DFT results

Q: What does HSE06-D3(BJ)//r²SCAN+rVV10 with a ωB97M-V cluster correction give for the etch step (*O)SiF3 + COF2(g) → *OCOF + SiF4(g) (COF2 breaking the last Si-O back bond; once the site has reacted with 1 HF) on OH-terminated α-quartz SiO2(0001) (geminal silanols, 9.7 OH/nm²) (in-plane cell area of 1.44 nm²) (remark: not checked against measurements; includes a rearrangement after desorption)?
A: The desorption energy E_des of the volatile product is -0.25 eV.

Q: What does HSE06-D3(BJ)//r²SCAN+rVV10 give for the reaction H* + H* → H2(g) (recombinative desorption) at neighbouring atoms of two dimers in one row (Si-H and Si-H) on otherwise clean Si(001)-(2×1) with one subsurface As atom directly below the reaction site (surface supercell of 2.36 nm²) (remark: not checked against measurements; a bare dimer is flat rather than buckled in some state; includes a rearrangement after desorption; its electronic state is in doubt)?
A: The energy of desorption of the gaseous product is -0.21 eV.